DFT results

| Compound | Symmetry | Method | Cell volume per atom [A^3/atom] |
|---|---|---|---|
| ordered Ga0.8Al0.2Sb0.8As0.2 | I-4m2, #119 | hybrid DFT (HSE06) | 27.8 |
| CaMg2NSb | P4/mmm | DFT (r2SCAN) | 18.6 |
| Ag2CuSbS4 | I-4, #82 | PET-OMAD-S (machine-learned potential) | 21.7 |
| YHfCu4 | P4/mmm, #123 | rev-vdW-DF2 | 16.1 |